Computed values

Calculations on orthorhombic Al4GaNP4 [Imm2] (under uniaxial strain of -1% in the [001] direction) with PBEsol+D3(BJ) yield a mean electron effective mass of 0.20 electron masses.